Calculated properties

SrIrZn2 (R-3m), (11-20) surface, 4.3 Å film
functional: DFT-PBEsol
surface energy per unit area: 0.98 J m-2

RhCo<sub>3</sub>Ni<sub>2</sub>Al<sub>6</sub> (C2/m), (001) surface plane, film 6.1 angstroms in thickness
functional: DFT-r2SCAN
remark: doubtful
surface energy per unit area: 2.06 J m-2

TaNbInC (P-6m2), (11-20) surface, 4.7 Å film
functional: DFT-PBEsol
surface energy per unit area: 2.46 J m-2

Mg<sub>5</sub>Zn (P-6m2), (11-20) surface plane, film 6.3 angstroms in thickness
functional: DFT (LDA)
remark: doubtful: it includes the strain energy of another functional's geometry
surface energy per unit area: 0.91 J m-2